YAgMgF6 (space group P42nm) / HSE06 / calculated band-gap energy: 4.93 eV
RbCePdTe3 (space group P2_1/m) / r2SCAN+rVV10 / calculated band-gap energy: 0.00 eV
Li2WF6 (space group P4_2/mnm) / HSE06 / calculated band-gap energy: 2.01 eV
La4Ni2Ru (space group I-42d) / r²SCAN / calculated band-gap energy: 0.00 eV